Calculated properties

compound & case & method & remark & result \\
\hline
O vacancy with added H and OH near the interface of amorphous SiO2 on amorphous InGaZnO4 (model 2) & in the amorphous SiO$_2$, 5.7 Å away from interface 1 & HISS & one site in one model; a lower structure may be missing; not checked against measurements & binding energy (positive if bound) relative to a free H atom and a free OH radical (charge 0 before and after) 7.05 eV; binding energy (positive if bound) relative to a free H atom and a free OH radical (Fermi level at the VBM of amorphous InGaZnO4) 2.84 eV; binding energy (positive if bound) relative to a free H atom and a free OH radical (Fermi level at mid-gap of amorphous InGaZnO4) 6.40 eV; binding energy (positive if bound) relative to a free H atom and a free OH radical (Fermi level at the CBM of amorphous InGaZnO4) 7.05 eV \\
regular Si-Si bond with added H and OH near the interface of SiO2 on Si(001) (model 2) & at a depth of 1.9 Å in the Si from interface 1 & HSE06 & one site in one model; a lower structure may be missing; not checked against measurements & binding energy (positive if bound) relative to a free H atom and a free OH radical (charge 0 before and after) 5.87 eV; binding energy (positive if bound) relative to a free H atom and a free OH radical (Fermi level at the VBM of Si) 5.87 eV; binding energy (positive if bound) relative to a free H atom and a free OH radical (Fermi level at mid-gap of Si) 5.87 eV; binding energy (positive if bound) relative to a free H atom and a free OH radical (Fermi level at the CBM of Si) 5.87 eV \\